Formula & Case & Theory & Remark & Result \\
\hline
gas-phase reaction SiMe3(dmae) → SiMe3 + dmae & dmae: 2-dimethylaminoethoxo & ωB97M(2)//PBE0-D3(BJ) & not checked against measurements & bond dissociation enthalpy at 298 K 493.2 kJ/mol \\
gas-phase reaction GaCl2(dmp) → GaCl2 + dmp & dmp: 3-dimethylaminopropyl & CCSD(T)//PBE0-D3(BJ) & not checked against measurements & bond dissociation enthalpy at 298 K 423.3 kJ/mol \\
the gas-phase reaction SiCl3(NiPr2) → SiCl3 + NiPr2 & - & r²SCAN-D4//PBE0-D3(BJ) & not checked against measurements & bond dissociation enthalpy at 298 K 359.2 kJ/mol \\
gas-phase reaction GeCl4(C2H4) → GeCl4 + C2H4 & - & r²SCAN-D4//PBE0-D3(BJ) & not checked against measurements; a ligand is only loosely held & bond dissociation enthalpy at 298 K 4.5 kJ/mol \\
gas-phase reaction SbCl3(NHMe2) → SbCl3 + HNMe2 & - & CCSD(T)//PBE0-D3(BJ) & not checked against measurements & bond dissociation enthalpy at 298 K 58.8 kJ/mol \\
gas-phase reaction In(NMe2)(OH)2 → In(NMe2)(OH) + OH & - & CCSD(T)//PBE0-D3(BJ) & not checked against measurements; the program warned about an electronic state & bond dissociation enthalpy at 298 K 354.2 kJ/mol \\
the gas-phase reaction GeCl3 → GeCl2 + Cl & - & PBE0-D3(BJ) & - & bond dissociation enthalpy at 298 K 199.4 kJ/mol; reaction entropy at 298 K and 1 bar 125 J/(mol K) \\
gas-phase reaction Hf(tBu)(NMe2)3 → Hf(NMe2)3 + tBu & - & CCSD(T)//PBE0-D3(BJ) & not checked against measurements & bond dissociation enthalpy at 298 K 286.8 kJ/mol \\
gas-phase reaction PH2(NHMe) → PH2 + NHMe & - & r²SCAN-D4//PBE0-D3(BJ) & not checked against measurements & bond dissociation enthalpy at 298 K 273.5 kJ/mol \\
gas-phase reaction Ti(GeH3)(NMe2)3 → Ti(NMe2)3 + GeH3 & - & PBE0-D3(BJ) & not checked against measurements & bond dissociation enthalpy at 298 K 238.0 kJ/mol; reaction entropy at 298 K and 1 bar 169 J/(mol K) \\
gas-phase reaction CoCp(CO)(py) → CoCp(CO) + pyridine & py: pyridine & PBE0-D3(BJ) & this method missed its lab check; a ground state's spin is unsure & bond dissociation enthalpy at 298 K 59.4 kJ/mol; reaction entropy at 298 K and 1 bar 147 J/(mol K) \\
gas-phase reaction WO2(OMe)2 → WO2(OMe) + OMe & - & ωB97M-V//PBE0-D3(BJ) & not checked against measurements & bond dissociation enthalpy at 298 K 433.5 kJ/mol; Gibbs energy of reaction at 298 K and 1 bar 380 kJ/mol; Gibbs energy of reaction at 500 K and 1 bar 343 kJ/mol; Gibbs energy of reaction at 700 K and 1 bar 305 kJ/mol \\
gas-phase reaction Fe(dmamp)3 → Fe(dmamp)2 + dmamp & dmamp: 1-dimethylamino-2-methyl-2-propoxo & ωB97M-V//PBE0-D3(BJ) & not checked against measurements; a ground state's spin is unsure & bond dissociation enthalpy at 298 K 256.0 kJ/mol; Gibbs energy of reaction at 298 K and 1 bar 188 kJ/mol; Gibbs energy of reaction at 500 K and 1 bar 140 kJ/mol; Gibbs energy of reaction at 700 K and 1 bar 92 kJ/mol \\
the gas-phase reaction Mg(SMe)2 → Mg(SMe) + SMe & - & r²SCAN-D4//PBE0-D3(BJ) & not checked against measurements & bond dissociation enthalpy at 298 K 293.1 kJ/mol \\
gas-phase reaction RuCpMe(CO)2 → RuCpMe(CO) + CO & - & ωB97M(2)//PBE0-D3(BJ) & this method missed its lab check & bond dissociation enthalpy at 298 K 212.6 kJ/mol \\
gas-phase reaction BH3(thf) → BH3 + THF & thf: tetrahydrofuran & ωB97M-V//PBE0-D3(BJ) & this method missed its lab check & bond dissociation enthalpy at 298 K 88.2 kJ/mol; Gibbs energy of reaction at 298 K and 1 bar 44 kJ/mol; Gibbs energy of reaction at 500 K and 1 bar 14 kJ/mol; Gibbs energy of reaction at 700 K and 1 bar -16 kJ/mol \\